DFT results

the reaction Ni(cyclo[C(CHCH3)CHCHCHCH])* → Ni* + cyclo[C(CHCH3)CHCHCHCH]* on Ni/Si-terminated NiSi(111) was studied in r²SCAN+rVV10//rev-vdW-DF2 (remark: the same calculation in rev-vdW-DF2 missed its lab check; the saddle has no imaginary mode on a rigid slab; the surface itself rearranges; the saddle is mainly another motion than the bond's breaking), where its activation barrier relative to the adsorbed reactant equals 1.02 eV.

Within PBE0-D3(BJ)//ωB97X-D3(BJ), the gas-phase dissociation Ru(dmpd)2 → Ru(dmpd) + dmpd (dmpd: 2,4-dimethylpentadienyl) (remark: not checked against measurements) is found to have a bond cleavage energy at 0 K of 4.59 eV.

Within r²SCAN-D4//ωB97X-D3(BJ), the gas-phase ion-pair formation e⁻ + InMe2(SiCl3) → InMe(SiCl3)⁺ + CH3⁻ + e⁻ (remark: not checked against measurements) is found to have an E<sub>th</sub> (thermochemical, 0 K) of 8.90 eV.

one nickel adatom on free-standing graphene bearing a Stone-Wales defect (adatom at its adsorption site, supercell with 72 sheet atoms) was studied in r²SCAN+rVV10, where its adatom-side work function equals 3.87 eV.

Within rev-vdW-DF2//r²SCAN+rVV10, the reaction Mo(CO)6 → Mo(CO)5* + CO on hydroxylated monoclinic ZrO2(-111), with 4.5 bridging OH per nm² (1.33 nm² cell) (remark: r2SCAN+rVV10 missed its lab check on barriers) is found to have an energy barrier with respect to the adsorbed state of 1.06 eV and a TS energy relative to separated reactants of 0.56 eV.

Within PBEsol, the Σ39 (752)[-111] symmetric tilt grain boundary in diamond-cubic Si (remark: not checked against measurements) is found to have a grain boundary energy per unit area of 0.536 J m⁻².

A surface O atom (bonded to Ga, and to C of the adsorbate; 0.2 Å below the adsorbate-free surface's top heavy atom) beside intact adsorbed CF2 on pristine am-InGaZnO<sub>4</sub> surface (at a coverage of 0.86/nm²) was studied in r²SCAN on r²SCAN+rVV10 geometries (remark: one small patch, and a learned potential made the glass; at best metastable, as a reacted form is lower; a bond of the surface opens), where its Bader charge on O in the ground state equals -1.21 e and its final-state Bader charge of O, including the core-hole charge equals -0.70 e.

the aqueous cleavage of the Sn-O bond of Sn(OH)3-OSn(OH)3 (a cluster model of SnO2) by H2PO4⁻ (3 further explicit waters, etchant at 1 mol/L, a path on which the metal first binds the new group) was studied in PBE0-D3(BJ)/SMD//B3LYP-D4 (remark: this method missed its lab check; the metal has fewer neighbors than in many solids, so may react far more easily than its film; the metal may hold too few waters; ωB97M-V's barriers on metals are below measured ones; forms with a further bridge, which can be much lower, were left out), where its Gibbs free energy barrier at 25 °C (largest rise from the reactants or any preceding minimum) equals 38.0 kJ/mol and its log₁₀(k<sub>TST</sub>/s⁻¹) per bond (25 °C, [etchant] = 1 M) equals 6.1.

CH adsorbed at the Ni-terminated (100) face of δ-Ni<sub>2</sub>Si, with axes b < a < c was studied in rev-vdW-DF2 (remark: this method missed its lab check), where its ΔE<sub>form</sub> (ref. CH<sub>4</sub>(g) and H<sub>2</sub>(g)) equals 1.55 eV.

Within HSE06-D3(BJ)//r²SCAN+rVV10 with a ωB97M-V cluster correction, the reaction N-H* + Ir(acac)3 → N-Ir(acac)2* + Hacac (first ligand exchange) on β-Si<sub>3</sub>N<sub>4</sub>(0001) bearing 6.0 NH<sub>2</sub> groups and 6.0 NH groups per nm² (1.50 nm² surface cell) (remark: not checked against measurements) is found to have an E<sub>des</sub> (product) of 0.94 eV.

Within HSE06, a Cr dopant on a Hf site in monoclinic hafnium oxide in P2<sub>1</sub>/c (charge +1, spin 1/2, about C1 symmetry, nucleus: O with 1 Cr at 2.08 Å and 3 Hf at 2.17 to 2.44 Å, 2.08 Å from the atom with the most spin) is found to have an a<sub>iso</sub>(¹⁷O) of 3.32 MHz, an A<sub>dip</sub>(¹⁷O) (A∥ = A<sub>iso</sub> + 2A_dip) of 5.39 MHz, a nuclear quadrupole coupling constant of ¹⁷O of -3.62 MHz, an EFG asymmetry parameter η of 0.07, a net unpaired spin inside the atomic Voronoi polyhedron of -0.011 electrons and a site-projected net spin of s character (PAW sphere) of -0.001 electrons.

Within HSE06 + transition-state theory with a kT/h prefactor, a Si•(O₂Si) dangling bond near the Si(001)/SiO<sub>2</sub> boundary in interface model 2 (0.9 Å into the amorphous SiO2 from interface 1, total charge +1, reaction: Si-H + H in a bond of the channel → bare Si + H2) (remark: one path at one site in one model; the bonds that change differ from those named; this method missed its lab check) is found to have a log10(k<sub>f</sub>/s⁻¹) with zero-point energy correction at 125 °C of -3.3 and a log10(k<sub>f</sub>/s⁻¹) with zero-point energy correction at 400 °C of 3.5.